{"compound": "threefold vacancy in HfO2 at Δμ(O) = −3 eV", "method": "VASP (PBEsol, Makov-Payne)", "relaxation energy of the first electron [eV]": 1.08, "correlation energy U [eV]": 0.479, "binding energy [eV]": 0.000}